Formula; System; Method; Result
SrCu; (11-20) slab, about 8 Å thick; OFR2; work function 2.83 eV
fluorite UO2; O_i⁰, 24-atom cell; GGA-PBEsol; "total spin magnetic moment of the cell 14 μB; largest single-site spin moment (m_max) 1.850 μB"